Computed values

Within PBEsol, Hf2N [P42/mnm, tetragonal] (remark: doubtful: it includes the strain energy of another functional's geometry) is found to have a formation energy per atom of -1.39 eV per atom.
SnGe3Te2Se2 [Cm, monoclinic] (m/n superlattice, m = 4, n = 4) was studied in PET-OMat-S (machine-learned potential), where its formation energy per atom equals -0.20 eV per atom.
A nanosheet of ordered In0.5Ga0.5Se was studied in PBE+D3(BJ)+SOC (remark: doubtful: it includes the strain energy of another functional's geometry), where its formation energy per atom equals -0.43 eV per atom.
Ge4S2TeSe [Pm, monoclinic] (m/n superlattice, m = 2, n = 2) was studied in r2SCAN (remark: doubtful: it includes the strain energy of another functional's geometry), where its formation energy per atom equals -0.14 eV per atom.
CdAlGaS4 [P2, monoclinic] (m/n superlattice, m = 2, n = 2) was studied in PBE, where its formation energy per atom equals -0.83 eV per atom.
Within PBE, NbWS2Te2 [P3m1, trigonal] (remark: doubtful: it includes the strain energy of another functional's geometry) is found to have a formation energy per atom of -0.54 eV per atom.
A nanosheet of ordered In0.5Ga0.5S was studied in PBE+D3 (remark: doubtful: it includes the strain energy of another functional's geometry), where its formation energy per atom equals -0.58 eV per atom.
CdHgZn2Te4 [P3m1] (1 + 1 superlattice) was studied in MACE-MPA-0 (machine-learned potential), where its formation energy per atom equals -0.40 eV per atom.